First-principles data

Q: What does r2SCAN+rVV10, against HSE06's band edges give for Bi on Te's site in Mg4Te3S in Pmm2?
A: The donor level below the CBM is 2.03 eV, the acceptor level above the VBM is 1.42 eV and the depth ΔE of the deepest defect level from the closer of E_c and E_v is 1.23 eV.

Q: What does r2SCAN+rVV10, against HSE06's band edges give for a Zn substitutional on Rh in RhSe2Cl7 in P21/c?
A: The donor level below the CBM is 1.98 eV, the acceptor level above the VBM is 1.89 eV and the depth ΔE of the deepest defect level from the closer of E_c and E_v is 1.35 eV.